Compound  Space group  Functional  N(E) within ~0.2 eV of E_F [states/eV per atom]  avg. Fermi velocity v_F [10⁵ m/s]
CuIn  Pm-3m  WC  0.398  10.98